DFT results

GaIr2Nb in I4/mmm by vdW-DF => density of states within about 0.2 eV of the Fermi level 0.366 states/eV per atom, mean Fermi velocity 3.824 10⁵ m/s